Calculated properties

| Formula | Space group | System | Theory | Result |
|---|---|---|---|---|
| CaIrPtO₆ (calcium iridium platinum oxide) | P312 | - | SCAN+rVV10 | formation energy -1.38 eV per atom |
| Hg₅SSe₄ | I4̄m2 | - | GGA-PBEsol | volume 28.1 Å³ per atom |
| intermetallic CoNiCuAl₃ | P3m1 | under biaxial strain of +1.6% in the (112̄0) plane | r²SCAN | strain normal to the (11-20) plane -0.999 % |
| AlAsGa₂P₂ | I4̄m2 | under biaxial strain of -2.25% in the (001) plane | GFN1-xTB (tight binding) | energy relative to the unstrained cell 7.395 meV/atom; mean in-plane stress, positive in tension -2.407 GPa |